First-principles data

With r2SCAN, we obtain for CrRh4NiZn2 (P4/mmm) a volume of 13 Å³/atom. With SOGGA11-X, we obtain for Si5Ge6C (P3m1) (+0.75% strain applied along the [0001] axis) (remark: doubtful) a calculated lowest direct band-gap energy E_dir of 1.019 eV. With MGGAC, we obtain for FeSiAl (I4mm) a magnetic moment of 0.3 μB/atom. Calculations on Ba6Pt5O15 (R32) with vdW-DF2 yield a volume of 17 Å³/atom. Calculations on Ca2Ir4ZnSi3 (P-4m2) (same cell size and shape as Ca2Ir4ZnGe3) with r2SCAN yield a calculated bandgap of 0.0 eV. Calculations on Pb2TiO4 (I4/mmm) with DD-RSH-CAM yield a calculated lowest direct band-gap energy E_dir of 2.940 eV. Calculations on YSiGe (P6/mmm) with MS-PBEl yield a density of states N(E) averaged over approximately EF ± 0.4 eV of 0.509 states/eV per atom. Calculations on Ti3Nb4N7 (R-3m) (under 3 GPa pressure) with r2SCAN yield a density of states N(E) averaged over approximately EF ± 0.4 eV of 0.437 states/eV per atom.